Computed values

compound  system  functional  remark  result
amorphous oxide of Ga and Zn in the atomic ratio 1:1  hydroxyl's H at interstitial H (charge -1; with two electrons trapped on metals)  r²SCAN  such values missed their lab check, which had only other elements; a learned potential made the glass; some sites may ionize in a larger cell; most sites include a lasting rearrangement of the glass  arithmetic mean of the ²H C_Q magnitudes at 33 sites 0.233 MHz; ²H quadrupole coupling e²qQ/h (C_Q), smallest magnitude among 33 sites 0.109 MHz; maximum magnitude of the ²H quadrupolar coupling constant C_Q over 33 sites 0.313 MHz; ²H C_Q magnitude std. dev. (1σ, 33 sites) 0.051 MHz; site-averaged ²H NMR quadrupolar coupling magnitude C_Q (12 sites whose oxygen is bonded to 1 gallium and 1 zinc neighbours) 0.240 MHz; site-averaged ²H NMR quadrupolar coupling magnitude C_Q (8 sites whose oxygen is bonded to 1 gallium and 2 zinc neighbours) 0.213 MHz
amorphous InGaZnO4 (cooled at 3 K/ps)  hydroxyl's H at an O vacancy holding two H (charge +2)  HSE06 on r²SCAN geometries  such values missed their lab check, which had only other elements; a learned potential made the glass; some sites include a lasting rearrangement of the glass  arithmetic mean of the ²H C_Q magnitudes at 8 sites 0.239 MHz; ²H quadrupole coupling e²qQ/h (C_Q), smallest magnitude among 8 sites 0.147 MHz; maximum magnitude of the ²H quadrupolar coupling constant C_Q over 8 sites 0.296 MHz; ²H C_Q magnitude std. dev. (1σ, 8 sites) 0.048 MHz